Simulation summary

crystal; method; remark; result
amorphous B67Al33 oxynitride with 32% N; r²SCAN with HSE06's shift; a learned potential made the glass; "calculated Tauc band gap 5.24 eV; RI at 633 nm 1.670"
Al12.6La10.4Si9.7Hf4.5O62.8 glass; r²SCAN+rVV10; a learned potential made the glass; "mass per unit volume 4.765 g/cm³; elastic modulus (E) 91.9 GPa; average number of nearest neighbors per cation 5.25; average bond length 2.086 Å; ΔE_form -3.39 eV per atom"
Hf24.9Sr6.8Zr3.9O64.4 glass; r²SCAN; a learned potential made the glass; εs 17.2
Sn22.8Zn15.8O61.4 glass; r²SCAN+rVV10; a learned potential made the glass; "mass per unit volume 6.374 g/cm³; elastic modulus (E) 123 GPa; average number of nearest neighbors per cation 5.32; average bond length 2.050 Å; ΔE_form -1.71 eV per atom"